Hf2Zr2O (space group P4/mmm)
functional: BEEF-vdW
c33: 202.4 GPa
c44: 87.71 GPa
ν_VRH: 0.272
longitudinal wave velocity of the polycrystalline aggregate: 4.818 km s⁻¹
transverse elastic wave velocity in the polycrystal: 2.697 km s⁻¹
θD^el: 336.7 K

NiAg3Cu4 (space group Pmm2, no. 25)
functional: EAM (force field)
bulk modulus: 114 GPa

Mg7S5Se2 (space group R-3m, no. 166), -0.8% biaxial strain in the (0001) plane
functional: r2SCAN
theoretical band gap: 2.58 eV

Cs2TlAlCl6 (space group P4/mmm, no. 123)
functional: LAK
density of states within about 0.2 eV of the Fermi energy: 0.068 states/eV per atom